Simulation summary

crystal, symmetry, case, functional, remark, result
reduced-density amorphous InGaZnO₄ (ρ = 5.53 g cm⁻³), -, "O atom (bonded to 2 Ga and 1 Zn; 2.95 Å from the defect) at an O vacancy holding two H (charge 0; as two H on metals; the missing O was bonded to 1 Ga and 2 Zn; nearest metals Zn at 1.7 Å, Ga at 2.2 Å, Zn at 2.6 Å, Zn at 3.3 Å and Ga at 3.7 Å)", DFT-r2SCAN, such values missed their lab check; a learned potential made the glass; includes a lasting rearrangement of the glass, NQCC C_Q for ¹⁷O 5.52 MHz; η_Q 0.55
gaseous TaH2F3⁺, -, "doublet, rearranged, cation of: trifluorodihydridotantalum", ωB97X-D3(BJ), -, zero-point vibrational energy 0.563 eV; lowest harmonic vibrational wavenumber 120 cm^-1; highest harmonic frequency ω_max 4136 cm^-1
single Mn atom on suspended single-layer 1T-PtS₂ with one V_S in the top face, -, "adatom arriving from the upper side, at its relaxed position", r2SCAN+rVV10, -, "Bader effective charge of Mn, positive for electron loss 0.97 e; local magnetic moment on the Mn atom from Hirshfeld partitioning 4.03 μB; total spin magnetic moment 3 μB; minimum Mn–Pt separation 2.46 Å"
reaction CH* → C* + H* on Si-terminated NbSi₂(10-12), -, -, rev-vdW-DF2, not checked against measurements, "energy change of the surface reaction, each species adsorbed on its own 0.58 eV"
"amorphous mixed oxide of indium, gallium and zinc in the atomic proportions 5:1:6", -, "O atom (bonded to 2 In and 2 Zn; 2.88 Å from the defect) at interstitial H (charge +1; as a hydroxyl; nearest metals Zn at 2.5 Å, Zn at 2.6 Å, In at 2.6 Å, In at 2.6 Å and In at 2.8 Å)", LAK on r2SCAN geometries, such values missed their lab check; a learned potential made the glass, NQCC C_Q for ¹⁷O 1.79 MHz
"SrTiO₃ (perovskite, 8 f.u. cell, 4 Ca in place of Sr)", -, "one quasi-random cell, (001) film clamped to the lattice of LaNiO3, space group Pm, pseudocubic axes a ≤ b", PBEsol on r2SCAN+rVV10 geometries, not checked against measurements; for one orientation of the dopants, site-averaged aa component of the Sr Born effective charge tensor 2.52 e; mean Born charge of strontium in the b direction 2.48 e; average c-axis Born charge of strontium 2.60 e; site-averaged aa component of the Ca Born effective charge tensor 2.49 e; mean Born charge of calcium in the b direction 2.60 e; average c-axis Born charge of calcium 2.49 e
single nickel atom on the (100) face of copper, -, -, r2SCAN+rVV10, -, adatom–Cu bond length (shortest) at the most stable site 2.35 Å; elevation above the unadsorbed surface's outermost atom at the energetically lowest site 1.52 Å; atoms-in-molecules (AIM) charge at the lowest-energy site 0.01 e; magnitude of the adatom's Hirshfeld magnetic moment (spin only) at the lowest-energy site 0.94 μB
B at a subsurface interstitial site of Al-terminated θ-CuAl₂(001), -, "B coverage of 1.4 atoms/nm², most favorable site 2.15 to 4.3 Å beneath the surface", RPBE on rescaled rev-vdW-DF2 geometries, the same calculation in rev-vdW-DF2 missed its lab check on pure metals, B absorption energy E_abs referenced to gas-phase BH₃ − 3/2 H₂ (negative values are exothermic) 0.30 eV; energy relative to adsorbed B 0.26 eV
4H-SiC, P63mc, "interstitial C next to interstitial N, 4H polytype, charge -1, on the C site with 4 Si at 1.89 Å, atom: Si with 1 N at 1.71 Å and 3 C at 1.72 to 1.83 Å, 1.7 Å from the defect", PBEsol ΔSCF on r2SCAN geometries, such values missed their lab check; the frozen core may make Si's shifts 10 to 20% too large, silicon 2p core-electron binding energy minus its value at the same site in the defect-free lattice -1.18 eV; Si 2p BE shift referenced to the mean over Si sites in the pristine host -1.16 eV
LaPt, "Cmcm, no. 63", -, r2SCAN+SOC, not checked against measurements, "aa component of the squared intraband plasma frequency, (ħω_p,aa)² 24.6 eV²; square of the intraband plasma energy along the b axis 15.1 eV²; square of the intraband plasma energy along the c axis 31.8 eV²"
bilayer of WSSe (Se-W-S from the bottom) on MoSSe (S-Mo-Se from the bottom) midway between AbA BcB and AbA CaC stacking, -, "anion positions in capital letters, lowest plane first, strained to remove the lattice mismatch", optB86b-vdW, not checked against measurements, electrostatic potential difference (vacuum above minus vacuum below) 53.7 mV
aqueous equilibrium [B(OH)4]⁻ + H3PO4 ⇌ [B(HPO4)(OH)2]⁻ + 2 H2O, -, "ligand, in any protonation state: phosphate", ωB97M-V/C-PCM//B3LYP-D4 with no outer waters, "not checked against measurements, and ωB97M-V/SMD's mean absolute error on binding constants is 8.1 log units", log K at 25 °C 14.0
asymmetric 48.2° grain boundary (5 -7 1)/(-1 -1 1) (Σ15) in fcc Ir, -, -, RPBE, not checked against measurements, grain boundary formation energy 1.55 J m-2
"N₂H₄ adsorption complex on hydroxylated wz-ZnO(10-10) (3.0 terminal OH/nm², 3.0 bridging OH/nm², 3.0 H₂O/nm²)", -, "adsorbed as the whole molecule, 0.75 per square nanometre", ωB97M-V//r2SCAN+rVV10, not checked against measurements, E_ads (negative for stable adsorption) -0.67 eV
orthorhombic (Pca2_1) Hf₀.₅Zr₀.₅O₂(001) ferroelectric capacitor with Mo(110) electrodes at zero bias, -, "8 cation planes thick, ordered alloy, bcc Mo strained to fit the film, abrupt single-domain model, polarization counted from cubic fluorite, with Y in place of all the outermost cations and 1/2 O removed for each outermost cation at its top interface, at the bottom electrode", RPBE on r2SCAN+rVV10 geometries, the same calculation in r2SCAN+rVV10 missed its lab check; includes any change in the interface's bonding, change in electron Schottky barrier height on polarization reversal (P away from minus toward the electrode) 0.13 eV
"amorphous SiO₂ with 4.1 OH per square nanometre, following O-H* + WF₆ → O-WF₅* + HF", -, "reaction WF5* + H2 → WHF4* + HF, 1.45 nm² periodic slab, gas held at 10 Pa", transition-state theory on rev-vdW-DF2//r2SCAN+rVV10, not checked against measurements; one patch of a glass that a learned potential made; the reference surface relaxed to a lower form; the slab has a lower form, "log10 of the net turnover frequency in s⁻¹ at 150 °C, neglecting competing reactions -17.8; log10 of the net turnover frequency in s⁻¹ at 250 °C, neglecting competing reactions -14.0; log10 of the net turnover frequency in s⁻¹ at 350 °C, neglecting competing reactions -11.4; log10 of the net turnover frequency in s⁻¹ at 450 °C, neglecting competing reactions -9.5"